At the OFR2 level, Ba2SrRuO5 (Immm) (remark: doubtful: it includes the strain energy of another functional's geometry) shows a formation energy per atom of -2.25 eV/atom.
At the HSE06 level, Ti4SiC2S (P-6m2, #187) (remark: doubtful: it includes the strain energy of another functional's geometry) shows a formation energy per atom of -1.16 eV/atom.
At the r2SCAN level, FeScSi (I4/mmm, #139) shows a formation energy per atom of -0.53 eV/atom.
According to LDA, GeSbF5 (P1, #1) (remark: doubtful: it includes the strain energy of another functional's geometry) has a formation energy per atom of -2.37 eV/atom.
At the LDA level, ZnCd2Mg2S3Se2 (Cm, #8) (remark: doubtful: it includes the strain energy of another functional's geometry) shows a formation energy per atom of -0.92 eV/atom.
According to rev-vdW-DF2, Pt3TeSe3S2 (Cm, #8) has a formation energy per atom of -0.38 eV/atom.
At the PET-OMat-S (machine-learned potential) level, Fe6CoPd3Ni2 (P4mm) shows a formation energy per atom of -0.03 eV/atom.
According to r2SCAN, thallium hexafluoroarsenate (R-3, #148) has a formation energy per atom of -2.34 eV/atom.
At the HSE06 level, K2CsHSe2O8 (Cm, #8) shows a formation energy per atom of -1.28 eV/atom.
At the r2SCAN level, GaNi2Zr2Sb (I-42d, #122) shows a formation energy per atom of -0.80 eV/atom.
According to PBEsol, GaPd2BaSb (P4/nmm, #129) has a formation energy per atom of -0.76 eV/atom.
At the PBEsol level, IrCo2MoTi2Si3 (Pm, #6) shows a formation energy per atom of -0.79 eV/atom.
According to PBEsol, PtNiCoSi3 (Pm, #6) has a formation energy per atom of -0.60 eV/atom.
At the PBEsol level, Zr3O (R-3c, #167) shows a formation energy per atom of -1.48 eV/atom.
According to SCAN+rVV10, tristrontium dibismuthide (R-3c, #167) (remark: doubtful: it includes the strain energy of another functional's geometry) has a formation energy per atom of -0.93 eV/atom.
At the LDA level, HgMgTeSe (Pm, #6) (remark: doubtful: it includes the strain energy of another functional's geometry) shows a formation energy per atom of -0.58 eV/atom.
At the PBEsol level, Ga8N2As3PSb2 (C2) shows a formation energy per atom of -0.23 eV/atom.
According to HSE06, V2CaO5 (Cmcm, #63) has a formation energy per atom of -2.83 eV/atom.
At the GAM level, InSc2Y3N6 (Cmmm, #65) (remark: doubtful: it includes the strain energy of another functional's geometry) shows a formation energy per atom of -0.79 eV/atom.
According to r2SCAN, In5N4P (R3m, #160) has a formation energy per atom of -0.03 eV/atom.
At the HSE06 level, HgZnS2 (Pmc21) shows a formation energy per atom of -0.60 eV/atom.
According to rev-vdW-DF2, Nb3TeSe (Fmm2, #42) has a formation energy per atom of -0.48 eV/atom.
According to rVV10, AuNiY (P21/c, #14) (remark: doubtful: it includes the strain energy of another functional's geometry) has a formation energy per atom of -0.62 eV/atom.
At the SevenNet-l3i5 (machine-learned potential) level, GaNi4Fe3 (I4/mmm, #139) shows a formation energy per atom of -0.18 eV/atom.
According to r2SCAN, Ir5Co3Ru4 (C2, #5) has a formation energy per atom of 0.06 eV/atom.
At the MACE-MPA-0+D3(BJ) (machine-learned potential) level, Hg3ZnSr4O8 (R-3m, #166) shows a formation energy per atom of -1.94 eV/atom.
At the SG4 level, Y4SiSe3 (I4/mmm, #139) (remark: doubtful: it includes the strain energy of another functional's geometry) shows a formation energy per atom of -1.66 eV/atom.
According to SOGGA, In2ZrCl6 (C2/m) (remark: doubtful: it includes the strain energy of another functional's geometry) has a formation energy per atom of -1.37 eV/atom.
According to PBEsol, Ga2In3As2Sb3 (I-4m2, #119) has a formation energy per atom of -0.11 eV/atom.
At the r2SCAN+D4 level, RbK5Br6 (Cm, #8) shows a formation energy per atom of -2.08 eV/atom.
At the PET-OMat-S (machine-learned potential) level, Ni15Fe4Mn (P4/mmm, #123) shows a formation energy per atom of -0.09 eV/atom.
At the r2SCAN+SOC level, Mo6WNb3 (P21/m, #11) (remark: doubtful: it includes the strain energy of another functional's geometry) shows a formation energy per atom of -0.10 eV/atom.